Sn₂CdPbS₄ [Pm], atomically thin sheet, 2L / HISS (remark: doubtful) / EA 2.75 eV
Ag₅F₄Br(100) surface [I4/m], d_slab = 11.7 Å / DFT-HSE06 / EA 4.39 eV
Cu₃InO₂(010) surface [Cmce], d_slab = 11.0 Å / DFT-PBEsol / EA 4.36 eV
MgBe2N2 [P-3m1], (10-11) surface, 11.4 Å film / DFT-r2SCAN / EA 0.95 eV
AgZnAsO4 [I-4], (100) surface, 12.4 Å film / DFT-HSE06 / EA 4.74 eV
SbSeCl [R-3m], sheet, 1 layer / HSE12+SOC (remark: doubtful) / EA 5.19 eV
TiHf₂S₅Se [Cm], atomically thin sheet, 2L / r²SCAN+D3(BJ) / EA 5.56 eV
PbTlBr₃(100) surface [Cmcm], d_slab = 8.7 Å / DFT-PBEsol / EA 3.28 eV
CdCu₂SiSSe₃(010) surface [Cm], d_slab = 11.9 Å / DFT-PBEsol / EA 4.34 eV
CuC₄N₂H₄Cl₂, atomically thin sheet / PBEsol+SOC / EA 4.89 eV
VAg₂KO₄(100) surface [I-42m], d_slab = 11.6 Å / DFT-HSE06 / EA 3.51 eV
HfAg₂Cl₆, substitutional zinc on the silver site in a sheet, site fraction 1/8 / r²SCAN+rVV10 / EA 4.16 eV
Pb4SnSSe4 [C2/m], (110) surface, 8.1 Å film / DFT-PBEsol / EA 3.82 eV
Hg₄MgSeTe₄(100) surface [Imm2], d_slab = 9.1 Å / DFT-r2SCAN / EA 4.16 eV
HgZn2Te3 [Cc], (010) surface, 19.8 Å film / PBEsol+D3(BJ) / EA 4.09 eV
Al₃GaN₂P₂(010) surface [Cm], d_slab = 8.6 Å / DFT-HSE06 / EA 3.48 eV
Zr₃S₂Se₄ [C2/m], atomically thin sheet, 1-layer slab / rVV10 / EA 5.27 eV
SnAg₂BeSe₄(100) surface [I-4], d_slab = 8.8 Å / DFT-r2SCAN / EA 3.91 eV
PtSn₂Se₆ [P-31m], atomically thin sheet, 2L / rVV10 / EA 4.89 eV
Al₂GaAs₂Sb(010) surface [Imm2], d_slab = 18.5 Å / DFT (LDA) / EA 4.31 eV
wolframite-type NbGaO₄(001) surface, d_slab = 9.9 Å / TM / EA 4.12 eV
half-Heusler CoNbGe(110) surface, d_slab = 18.0 Å / DFT-r2SCAN / EA 4.17 eV
InSbSe [Pm], sheet, 2 layers / r²SCAN+D3(BJ) (remark: doubtful) / EA 3.63 eV
VMnInF₆(11-20) surface [P312], d_slab = 8.2 Å / r²SCAN+rVV10 / EA 4.21 eV